Relaxed structures from a DFT study of these cases:
- As on Ga's site with added H near the interface of Al2O3 on cation-terminated In0.5Ga0.5As(001)
- As on Ga's site near the interface of Al2O3 on cation-terminated In0.5Ga0.5As(001)

They can include metastable forms and reference structures, such as a clean host or a free molecule. Learned potentials proposed many of the starting structures, and made any amorphous part.

A periodic cell (Al58As49Ga27H3In28O98, charge +3), relaxed in r2SCAN:
263
Lattice="11.849 0 0 0 11.7451 0 0.4268 0.5867 31.418" pbc="T T T"
In 6.549 5.654 0.013
In 0.521 0.088 0.096
Ga 9.099 3.131 0.084
O 7.91 10.577 0.145
Ga 2.685 3.337 0.241
In 11.443 6.598 0.271
In 6.16 0.045 0.464
Ga 2.956 9.143 0.868
Ga 9.013 9.268 0.871
As 4.406 4.767 1.504
As 7.665 1.814 1.648
As 10.267 4.708 1.653
As 1.721 1.686 1.828
As 1.566 7.461 1.829
As 7.556 7.476 1.752
As 10.58 10.787 1.892
As 4.446 10.631 2.012
In 0.072 3.231 3.103
In 5.944 3.284 3.054
Ga 9.047 0.384 3.213
Ga 3.127 6.092 3.185
Ga 8.906 6.079 3.235
In 6.028 8.973 3.283
In 0.117 9.121 3.311
Ga 3.038 0.363 3.391
As 1.709 4.648 4.628
As 7.663 10.56 4.618
As 4.487 1.824 4.71
As 10.331 1.864 4.705
As 7.537 4.643 4.684
As 4.353 7.612 4.729
As 10.314 7.592 4.665
As 1.709 10.568 4.788
In 6.063 0.272 6.106
In 11.911 0.336 6.137
Ga 3.06 3.239 6.14
In 0.119 6.152 6.087
In 5.998 6.158 6.148
Ga 8.984 9.1 6.113
Ga 8.942 3.256 6.162
Ga 3.051 9.107 6.212
As 1.687 1.782 7.619
As 7.608 1.761 7.629
As 4.397 4.705 7.631
As 10.341 4.724 7.6
As 1.662 7.631 7.628
As 7.601 7.655 7.606
As 4.435 10.599 7.623
As 10.324 10.586 7.603
Ga 8.986 6.197 9.039
Ga 3.051 0.314 9.061
Ga 8.979 0.306 9.065
In 6.005 3.238 9.069
In 11.925 3.25 9.063
Ga 3.032 6.171 9.056
In 6.005 9.117 9.073
In 11.911 9.121 9.059
As 1.659 4.742 10.548
As 7.622 4.729 10.528
As 4.396 7.624 10.534
As 1.657 10.6 10.537
As 7.601 10.597 10.543
As 4.395 1.794 10.559
As 10.339 1.781 10.561
As 10.331 7.647 10.56
Ga 3.001 9.086 11.929
In 11.948 0.337 12.027
In 6.041 0.361 11.984
Ga 3.021 3.282 11.971
Ga 8.989 3.285 11.984
In 6.019 6.18 11.985
In 11.932 6.195 12.031
Ga 8.947 9.118 11.964
As 4.381 10.568 13.335
As 1.649 1.895 13.496
As 7.613 1.865 13.49
As 4.422 4.715 13.468
As 10.33 4.744 13.534
As 1.671 7.675 13.537
As 7.601 7.658 13.496
As 10.291 10.573 13.45
Ga 3.049 0.308 14.718
In 5.939 9.147 14.825
Ga 9.022 0.389 14.853
Ga 3.069 6.161 14.903
In 5.984 3.286 14.986
Ga 8.948 6.203 14.969
In 11.829 9.108 14.95
In 11.869 3.289 15.061
As 1.568 10.784 16.197
As 4.534 1.503 16.281
As 7.352 10.851 16.323
As 1.813 4.701 16.436
As 4.433 7.699 16.429
As 10.333 1.687 16.493
As 7.676 4.638 16.525
As 10.369 7.531 16.625
As 9.013 9.413 17.264
Ga 2.812 9.191 17.462
Ga 3.056 2.862 17.61
In 6.274 6.429 17.737
In 0.323 0.522 17.986
Ga 8.86 2.879 18.025
O 1.418 8.159 18.243
In 6.005 0.575 18.333
O 9.796 10.471 18.335
In 1.243 6.09 18.545
O 1.628 2.08 18.573
O 7.749 8.39 18.612
O 7.847 1.496 18.915
O 4.264 3.375 18.938
H 8.41 7.797 19.015
H 9.569 3.734 19.101
O 2.784 10.143 19.144
O 4.337 0.758 19.646
O 3.189 6.064 19.566
O 5.91 5.889 19.74
Al 1.329 9.156 19.695
O 5.737 10.292 19.735
O 0.776 4.498 19.84
Al 4.449 4.857 19.811
O 11.801 11.691 19.959
Al 1.189 2.832 20.106
Al 7.173 9.403 20.15
Al 10.252 10.659 20.093
O 11.455 9.287 20.214
Al 4.048 10.848 20.203
Al 4.385 2.292 20.648
O 12.068 6.843 20.567
Al 8.022 1.492 20.733
O 8.807 9.698 20.819
O 6.295 2.301 20.875
O 11.483 2.452 20.852
O 9.602 0.471 21.029
O 2.292 8.41 20.993
Al 2.969 6.829 21.126
O 2.602 2.84 21.153
Al 0.476 5.332 21.348
O 6.999 8.067 21.271
O 4.653 4.068 21.38
Al 6.064 6.586 21.397
O 8.611 3.06 21.54
Al 11.344 8.111 21.509
Al 11.483 0.793 21.634
O 3.272 10.639 21.852
O 7.345 11.963 21.891
Al 10.327 3.242 22.008
Al 6.85 3.645 21.975
O 4.457 6.832 22.02
O 2.112 5.594 22.083
O 4.349 1.206 22.213
O 10.888 4.91 22.277
O 1.272 0.863 22.439
O 6.906 5.391 22.371
O 9.918 7.501 22.352
Al 8.409 8.515 22.4
Al 3.078 4.031 22.501
Al 2.27 9.277 22.56
Al 6.003 1.057 22.687
O 0.466 8.922 22.731
Al 8.982 11.494 22.746
O 10.877 11.244 22.828
Al 2.915 12.105 22.884
O 11.031 2.222 23.268
O 6.58 2.645 23.394
O 8.621 9.909 23.512
O 1.575 3.712 23.621
Al 10.209 6.123 23.552
O 2.988 8.113 23.68
Al 1.061 2.016 23.838
O 4.179 4.678 23.769
O 7.692 7.651 23.802
O 8.889 1.085 23.95
Al 3.826 6.506 23.894
Al 11.878 10.236 23.862
Al 7.173 6.002 24.094
O 1.886 10.375 24.1
O 8.908 5.18 24.227
O 2.826 1.306 24.392
O 11.771 6.375 24.39
O 6.221 12.143 24.393
Al 7.391 1.701 24.64
Al 1.174 5.099 24.735
O 5.39 6.828 24.653
Al 10.322 1.658 24.966
Al 8.261 8.928 25.032
Al 2.484 8.998 25.139
O 12.099 1.344 25.242
O 2.624 5.945 25.239
O 11.051 9.578 25.249
Al 5.077 4.462 25.272
O 6.803 4.724 25.26
O 6.432 9.52 25.332
O 9.57 7.52 25.452
Al 8.556 4.129 25.704
Al 11.48 7.778 25.699
O 10.285 3.356 25.765
Al 3.714 1.389 25.935
Al 5.47 8.148 25.865
Al 6.118 11.169 25.893
O 4.695 2.901 26.015
O 7.906 2.49 26.055
O 1.3 8.325 26.212
O 3.805 8.714 26.236
O 1.058 4.276 26.307
O 9.763 12.224 26.306
O 4.593 11.724 26.546
O 8.641 9.656 26.643
Al 10.319 10.495 26.733
Al 0.761 1.012 26.874
O 4.55 5.297 26.854
Al 2.644 5.069 27.029
Al 9.43 6.639 27.008
O 11.194 6.563 27.027
O 6.614 7.426 27.038
Al 11.441 3.647 27.111
O 12.13 11.139 27.091
O 2.413 1.449 27.152
O 8.754 5.04 27.233
O 6.976 12.039 27.211
Al 8.482 1.272 27.419
Al 2.652 8.057 27.622
Al 4.883 3.619 27.781
O 11.558 2.041 27.872
O 1.945 6.425 27.973
Al 7.655 8.806 28.004
Al 5.63 6.306 28.104
O 3.13 3.775 28.211
O 10.84 9.433 28.218
O 4.205 7.498 28.419
O 8.905 7.459 28.408
O 6.057 9.674 28.357
Al 5.44 12.057 28.385
O 4.938 2.048 28.509
O 8.753 2.672 28.539
O 6.279 4.604 28.47
Al 12.134 6.191 28.452
Al 0.401 10.365 28.644
Al 8.028 4.237 28.723
O 11.772 4.479 28.689
O 1.998 9.475 28.699
Al 3.103 1.916 28.793
O 9.275 12.05 28.854
O 3.728 11.863 29.154
Al 10.644 1.346 29.274
Al 5.233 8.543 29.412
Al 10.001 8.45 29.458
O 8.44 9.48 29.49
O 6.264 7.117 29.703
O 11.445 7.17 29.672
O 11.808 11.727 29.743
Al 3.054 10.432 29.778
Al 8.117 11.136 29.812
O 6.542 11.959 29.842
O 1.728 2.113 29.927
Al 0.653 3.527 30.041
O 8.349 4.772 30.428
O 10.909 2.66 30.568
O 4.228 9.351 30.581
H 4.137 3.272 30.676
O 1.504 4.658 31.065
O 10.465 8.801 31.173
O 2.168 10.74 31.26

A periodic cell (Al58As49Ga27H3In28O98, charge +3), relaxed in r2SCAN:
263
Lattice="11.849 0 0 0 11.7451 0 0.4268 0.5867 31.418" pbc="T T T"
In 6.55 5.658 0.026
In 0.529 0.087 0.115
Ga 9.1 3.131 0.093
O 7.911 10.575 0.158
Ga 2.694 3.339 0.255
In 11.443 6.597 0.282
In 6.16 0.046 0.471
Ga 2.96 9.144 0.88
Ga 9.014 9.265 0.888
As 4.407 4.772 1.511
As 7.664 1.816 1.653
As 10.266 4.709 1.66
As 1.72 1.693 1.839
As 1.565 7.464 1.836
As 7.552 7.479 1.764
As 10.581 10.789 1.901
As 4.445 10.637 2.019
In 0.068 3.235 3.117
In 5.943 3.287 3.062
Ga 9.046 0.388 3.222
Ga 3.123 6.096 3.195
Ga 8.904 6.081 3.245
In 6.024 8.979 3.296
In 0.116 9.123 3.323
Ga 3.036 0.367 3.402
As 1.705 4.655 4.635
As 7.659 10.568 4.624
As 4.484 1.831 4.716
As 10.325 1.868 4.714
As 7.532 4.649 4.69
As 4.347 7.618 4.737
As 10.31 7.596 4.671
As 1.706 10.574 4.794
In 6.058 0.28 6.115
In 11.907 0.342 6.146
Ga 3.056 3.246 6.147
In 0.113 6.158 6.098
Ga 8.978 9.105 6.119
Ga 8.936 3.262 6.172
In 5.995 6.166 6.156
Ga 3.044 9.114 6.222
As 1.681 1.792 7.624
As 7.6 1.77 7.636
As 4.391 4.714 7.633
As 10.333 4.733 7.607
As 1.652 7.641 7.635
As 7.595 7.666 7.612
As 4.428 10.609 7.629
As 10.316 10.592 7.604
Ga 8.98 6.209 9.049
Ga 3.043 0.325 9.069
Ga 8.971 0.311 9.069
In 5.996 3.25 9.076
In 11.917 3.257 9.07
Ga 3.027 6.181 9.059
In 5.997 9.129 9.08
In 11.897 9.128 9.068
As 7.611 4.745 10.53
As 1.651 4.753 10.546
As 4.386 7.636 10.534
As 1.643 10.612 10.537
As 7.596 10.605 10.548
As 4.388 1.805 10.565
As 10.328 1.786 10.56
As 10.32 7.657 10.574
Ga 2.982 9.095 11.928
In 11.928 0.34 12.033
In 6.044 0.378 11.988
Ga 3.013 3.297 11.971
Ga 8.979 3.294 11.978
In 6.016 6.206 11.989
In 11.939 6.212 12.038
Ga 8.931 9.126 11.984
As 4.379 10.573 13.314
As 1.634 1.906 13.487
As 7.611 1.885 13.495
As 4.405 4.746 13.463
As 10.325 4.752 13.516
As 7.585 7.67 13.52
As 10.279 10.58 13.465
As 1.658 7.703 13.551
Ga 3.038 0.307 14.683
In 5.891 9.15 14.844
Ga 8.997 0.389 14.864
Ga 3.074 6.203 14.914
In 5.979 3.328 14.969
In 11.852 3.299 15.05
Ga 8.954 6.194 14.969
In 11.766 9.075 14.982
As 4.497 1.55 16.231
As 1.579 10.753 16.154
As 7.336 10.861 16.297
As 1.788 4.736 16.423
As 10.329 1.693 16.492
As 7.664 4.656 16.523
As 4.449 7.682 16.485
As 10.329 7.511 16.636
As 8.836 9.298 17.349
Ga 2.814 9.193 17.476
Ga 3.05 2.914 17.572
In 6.451 6.568 17.78
In 0.394 0.549 17.898
Ga 8.864 2.92 18.004
In 5.999 0.636 18.23
O 1.395 8.185 18.265
O 9.747 10.396 18.315
In 1.212 6.11 18.538
O 7.647 8.439 18.48
O 1.643 2.108 18.552
O 7.848 1.515 18.894
O 4.269 3.381 18.909
H 9.572 3.747 19.105
O 2.747 10.186 19.148
O 4.409 0.759 19.648
O 3.167 6.089 19.553
Al 4.441 4.886 19.748
O 5.904 5.915 19.719
Al 1.319 9.189 19.709
O 5.636 10.17 19.794
O 0.766 4.502 19.851
O 11.875 11.695 19.9
Al 7.03 9.214 20
Al 10.338 10.729 19.964
Al 1.196 2.834 20.092
H 9.189 8.764 20.163
Al 4.035 10.857 20.202
O 11.426 9.304 20.264
Al 4.41 2.322 20.628
O 12.063 6.858 20.594
O 8.818 9.531 20.635
Al 8.032 1.47 20.696
O 6.328 2.336 20.893
O 11.498 2.412 20.855
O 2.281 8.433 21.009
O 9.62 12.107 20.983
O 2.601 2.814 21.148
Al 2.97 6.847 21.118
O 4.607 4.114 21.329
O 7.016 8 21.273
Al 0.485 5.341 21.355
Al 6.046 6.52 21.395
O 8.673 3.007 21.537
Al 11.535 0.753 21.616
Al 11.374 8.116 21.566
O 3.269 10.667 21.864
O 7.388 11.964 21.883
Al 10.375 3.225 22.015
Al 6.968 3.618 21.998
O 4.457 6.843 22.023
O 2.117 5.61 22.086
O 4.383 1.237 22.207
O 10.896 4.903 22.28
O 6.926 5.362 22.382
O 9.907 7.494 22.357
O 1.287 0.854 22.451
Al 3.086 4.038 22.473
Al 8.35 8.416 22.456
Al 2.287 9.299 22.581
Al 6.037 1.064 22.677
O 0.478 8.938 22.773
Al 9.016 11.504 22.77
O 10.899 11.265 22.858
Al 2.949 12.147 22.87
O 11.05 2.236 23.298
O 6.635 2.634 23.406
O 8.614 9.876 23.439
O 1.581 3.715 23.608
Al 10.217 6.098 23.561
O 3.005 8.121 23.689
Al 1.07 2.018 23.846
O 4.187 4.67 23.756
Al 3.824 6.501 23.884
O 7.673 7.622 23.86
Al 11.903 10.261 23.902
O 8.911 1.07 23.972
Al 7.159 5.97 24.119
O 1.899 10.375 24.137
O 8.906 5.168 24.238
O 2.84 1.321 24.389
O 11.775 6.37 24.391
O 6.24 12.127 24.383
Al 7.407 1.679 24.661
Al 1.185 5.093 24.733
O 5.388 6.802 24.66
Al 10.341 1.66 24.988
Al 8.273 8.927 25.048
O 2.632 5.941 25.234
Al 2.495 8.992 25.154
O 12.116 1.333 25.253
Al 5.064 4.467 25.276
O 6.798 4.7 25.281
O 6.444 9.513 25.328
O 11.044 9.585 25.261
O 9.578 7.523 25.456
Al 8.561 4.118 25.725
Al 11.486 7.779 25.707
O 10.294 3.357 25.783
Al 3.719 1.391 25.938
Al 5.478 8.136 25.864
Al 6.12 11.162 25.893
O 4.695 2.903 26.019
O 7.92 2.479 26.067
O 1.305 8.322 26.22
O 3.817 8.701 26.248
O 1.069 4.271 26.307
O 9.775 12.225 26.324
O 4.597 11.722 26.538
O 8.646 9.664 26.647
Al 10.328 10.499 26.753
Al 0.773 1.006 26.888
O 4.548 5.298 26.863
Al 2.649 5.065 27.037
Al 9.435 6.638 27.016
O 11.2 6.56 27.032
O 6.619 7.422 27.041
Al 11.456 3.645 27.123
O 12.141 11.133 27.104
O 2.423 1.447 27.158
O 8.753 5.043 27.243
O 6.983 12.035 27.207
Al 8.488 1.272 27.438
Al 2.662 8.052 27.637
Al 4.888 3.619 27.787
O 11.566 2.037 27.881
O 1.949 6.423 27.976
Al 7.656 8.807 28.014
Al 5.633 6.308 28.116
O 3.135 3.771 28.218
O 10.845 9.434 28.23
O 4.209 7.493 28.438
O 8.91 7.465 28.41
O 6.057 9.674 28.356
Al 5.45 12.053 28.39
O 4.947 2.045 28.509
O 8.739 2.675 28.548
O 6.277 4.607 28.48
Al 12.138 6.191 28.461
Al 8.025 4.24 28.738
O 11.784 4.478 28.696
O 2.008 9.47 28.709
Al 0.411 10.358 28.658
Al 3.112 1.913 28.802
O 9.287 12.054 28.868
O 3.738 11.859 29.154
Al 10.666 1.337 29.291
Al 5.24 8.544 29.422
Al 10.004 8.451 29.468
O 8.443 9.485 29.492
O 6.28 7.125 29.706
O 11.448 7.172 29.679
Al 3.064 10.432 29.788
Al 8.128 11.139 29.828
O 11.821 11.72 29.754
O 6.552 11.959 29.844
O 1.733 2.108 29.931
Al 0.663 3.525 30.052
O 8.352 4.778 30.437
O 10.916 2.66 30.573
O 4.238 9.353 30.592
H 4.138 3.26 30.688
O 1.515 4.659 31.069
O 10.463 8.8 31.182
O 2.176 10.741 31.266

A periodic cell (Al58As49Ga27H3In28O98, charge +3), relaxed in r2SCAN:
263
Lattice="11.849 0 0 0 11.7451 0 0.4268 0.5867 31.418" pbc="T T T"
In 6.547 5.638 0.015
In 0.496 0.082 0.087
Ga 9.107 3.127 0.103
O 7.903 10.556 0.137
Ga 2.688 3.319 0.242
In 11.435 6.599 0.288
In 6.162 0.039 0.451
Ga 2.948 9.148 0.868
Ga 9.009 9.255 0.881
As 4.402 4.754 1.503
As 7.664 1.804 1.65
As 10.27 4.704 1.665
As 1.707 1.675 1.822
As 1.564 7.463 1.832
As 7.55 7.464 1.757
As 10.574 10.777 1.895
As 4.446 10.631 2.004
In 0.073 3.223 3.119
In 5.942 3.275 3.062
Ga 9.044 0.376 3.223
Ga 3.124 6.087 3.189
Ga 8.902 6.073 3.247
In 6.022 8.972 3.287
In 0.114 9.117 3.324
Ga 3.033 0.36 3.389
As 1.706 4.647 4.635
As 7.657 10.556 4.625
As 4.481 1.819 4.713
As 10.327 1.857 4.713
As 7.532 4.638 4.691
As 4.349 7.608 4.732
As 10.31 7.587 4.674
As 1.709 10.567 4.791
In 6.058 0.27 6.118
In 11.912 0.333 6.149
Ga 3.059 3.237 6.149
In 0.115 6.15 6.104
Ga 8.979 9.096 6.124
Ga 8.939 3.252 6.174
In 5.997 6.158 6.158
Ga 3.047 9.105 6.221
As 1.686 1.782 7.628
As 7.604 1.759 7.64
As 4.396 4.705 7.636
As 10.336 4.721 7.612
As 1.658 7.633 7.64
As 7.597 7.657 7.617
As 4.432 10.597 7.634
As 10.322 10.581 7.608
Ga 3.05 0.315 9.076
Ga 8.98 0.303 9.075
In 6.001 3.241 9.083
In 11.922 3.247 9.078
Ga 3.035 6.173 9.067
Ga 8.982 6.198 9.057
In 6.002 9.118 9.091
In 11.901 9.119 9.078
As 7.613 4.736 10.542
As 4.395 7.624 10.55
As 1.648 10.605 10.545
As 4.397 1.795 10.574
As 10.334 1.778 10.573
As 1.659 4.743 10.55
As 10.327 7.642 10.582
As 7.608 10.595 10.555
Ga 2.987 9.087 11.939
In 11.943 0.339 12.049
In 6.064 0.374 11.997
Ga 3.022 3.292 11.981
Ga 8.984 3.289 11.993
In 6.021 6.191 12.015
In 11.946 6.195 12.05
Ga 8.941 9.113 11.993
As 4.391 10.572 13.311
As 1.649 1.909 13.505
As 7.62 1.885 13.517
As 4.41 4.726 13.49
As 10.336 4.737 13.54
As 7.6 7.657 13.541
As 10.296 10.566 13.469
As 1.667 7.682 13.558
Ga 3.079 0.325 14.693
In 5.875 9.126 14.842
Ga 9.017 0.376 14.864
Ga 3.065 6.176 14.938
In 5.975 3.306 15.011
Ga 8.962 6.172 14.997
In 11.792 9.071 14.99
In 11.867 3.291 15.084
As 1.634 10.728 16.126
As 4.511 1.531 16.29
As 7.337 10.851 16.26
As 10.355 1.655 16.517
As 7.664 4.664 16.549
As 1.752 4.763 16.488
As 4.449 7.655 16.498
As 10.334 7.541 16.665
As 8.803 9.307 17.366
Ga 2.845 9.185 17.502
Ga 3.017 2.894 17.591
In 6.484 6.613 17.811
In 0.406 0.44 17.898
Ga 8.89 2.923 17.993
In 6.066 0.537 18.264
O 1.337 8.352 18.342
O 9.656 10.428 18.357
O 7.66 8.471 18.501
O 1.635 2.022 18.582
In 1.19 6.216 18.595
O 7.886 1.52 18.898
O 4.203 3.452 18.915
H 9.618 3.742 19.09
O 2.931 10.243 19.106
H 10.884 8.377 19.361
O 3.13 6.208 19.561
O 4.47 0.832 19.658
Al 4.38 4.973 19.735
O 5.869 5.954 19.706
Al 1.319 9.559 19.679
O 5.804 10.323 19.777
O 12.062 11.108 19.79
O 0.842 4.479 19.884
Al 1.224 2.799 20.105
O 11.12 8.966 20.098
Al 7.201 9.318 20.063
Al 10.172 10.612 20.051
Al 4.155 10.918 20.204
Al 4.453 2.404 20.599
O 12.118 6.8 20.629
Al 8.089 1.538 20.679
O 11.526 2.358 20.84
O 6.375 2.436 20.893
O 8.754 9.73 20.877
O 9.77 0.423 20.974
O 2.201 8.579 20.964
Al 2.907 6.979 21.121
O 2.606 2.765 21.196
O 4.548 4.178 21.295
O 7 8.038 21.254
Al 0.545 5.292 21.403
Al 6.026 6.585 21.371
O 8.727 3.064 21.516
Al 11.35 8.003 21.593
Al 11.42 0.869 21.898
O 3.311 10.74 21.861
O 7.447 12.064 21.865
Al 10.414 3.286 21.987
Al 7.052 3.676 22.009
O 4.429 6.917 21.992
O 2.155 5.663 22.121
O 4.444 1.326 22.188
O 10.943 4.921 22.329
O 6.892 5.403 22.357
O 9.901 7.49 22.416
Al 8.377 8.515 22.381
O 1.265 0.83 22.489
Al 3.103 4.063 22.455
Al 6.089 1.151 22.648
O 0.397 9.083 22.611
Al 2.251 9.392 22.563
Al 2.991 0.523 22.772
Al 8.962 11.478 22.785
O 10.826 11.297 22.995
O 11.044 2.199 23.242
O 6.688 2.693 23.414
O 8.585 9.901 23.525
O 1.573 3.729 23.587
O 2.922 8.124 23.633
O 4.192 4.684 23.739
Al 10.161 6.188 23.693
Al 3.803 6.517 23.83
O 7.678 7.639 23.806
Al 1.136 2.024 23.886
Al 11.859 10.237 23.925
O 8.894 1.096 23.97
Al 7.141 5.996 24.086
O 8.875 5.119 24.192
O 1.825 10.333 24.161
O 6.237 12.158 24.345
O 2.86 1.343 24.354
O 11.805 6.402 24.396
O 5.362 6.821 24.632
Al 7.401 1.699 24.674
Al 1.194 5.109 24.718
Al 10.33 1.637 24.979
Al 8.226 8.91 25.019
Al 2.468 8.962 25.139
O 2.642 5.946 25.226
O 12.113 1.36 25.251
Al 5.055 4.5 25.264
O 6.787 4.742 25.283
O 6.416 9.511 25.319
O 11.036 9.512 25.275
O 9.597 7.401 25.386
O 10.282 3.339 25.747
Al 8.538 4.115 25.699
Al 11.51 7.75 25.731
Al 6.103 11.168 25.84
Al 3.725 1.401 25.921
Al 5.455 8.132 25.857
O 4.695 2.917 25.99
O 7.895 2.486 26.096
O 1.309 8.299 26.242
O 3.799 8.694 26.225
O 1.063 4.272 26.285
O 9.763 12.19 26.3
O 4.588 11.72 26.501
O 8.651 9.582 26.629
Al 10.311 10.459 26.749
Al 0.76 0.993 26.887
O 4.547 5.3 26.865
Al 2.647 5.06 27.031
O 11.2 6.549 27.048
Al 9.438 6.603 27.006
O 6.61 7.41 27.022
O 2.416 1.439 27.128
Al 11.447 3.634 27.094
O 12.123 11.117 27.083
O 8.773 5.003 27.235
O 6.976 12.009 27.168
Al 8.481 1.237 27.42
Al 2.651 8.046 27.632
Al 4.895 3.606 27.764
O 11.547 2.029 27.859
O 1.948 6.408 27.983
Al 7.645 8.77 28.003
Al 5.636 6.292 28.105
O 3.139 3.755 28.195
O 10.838 9.414 28.227
O 8.906 7.432 28.394
O 4.207 7.491 28.42
O 6.056 9.66 28.354
Al 5.446 12.027 28.364
O 4.947 2.023 28.469
O 6.298 4.58 28.454
Al 12.141 6.17 28.476
O 8.807 2.632 28.558
Al 8.047 4.199 28.729
O 11.783 4.456 28.676
O 1.99 9.467 28.703
Al 0.391 10.362 28.653
Al 3.111 1.9 28.777
O 9.266 12.004 28.832
O 3.734 11.842 29.124
Al 10.595 1.367 29.26
Al 5.232 8.533 29.416
Al 9.997 8.424 29.462
O 8.431 9.446 29.484
O 6.272 7.106 29.693
O 11.433 7.144 29.686
O 11.782 11.735 29.728
Al 3.053 10.425 29.774
Al 8.112 11.101 29.809
O 6.549 11.95 29.819
O 1.732 2.091 29.904
Al 0.66 3.504 30.035
O 8.354 4.748 30.426
O 10.911 2.654 30.569
O 4.226 9.345 30.58
H 4.136 3.244 30.673
O 1.514 4.641 31.045
O 10.46 8.794 31.172
O 2.165 10.745 31.249
